HSE06 run on hexagonal ScGaO₃ (scandium gallium oxide) (P6₃cm) finished: HSE06 BTE lattice thermal conductivity κL in the best-conducting direction at 300 K = 12.09 W/mK
r2SCAN run on tetragonal GdAuTe₂ (gadolinium gold telluride) (P4̄2₁m) finished: G-modulus = 21 GPa, tensile modulus = 55 GPa
r²SCAN+rVV10 run on orthorhombic Sc₅Pd₄Si₆ (scandium palladium silicide) (Immm) finished: calculated density = 5.51 g/cm3, ΔE vs. competing phases = -54 meV atom⁻¹, cohesive energy Ec = 5.52 eV atom⁻¹, DOS at the Fermi level = 0.30 per eV per atom
Miller's rule for second-harmonic generation (r²SCAN's χ⁽²⁾, scaled to HSE06's gap) run on trigonal PrHfSbO₆ (P312) finished: effective nonlinear coefficient d_eff at 1064 nm in the optimum phase-matching direction = 0.51 pm/V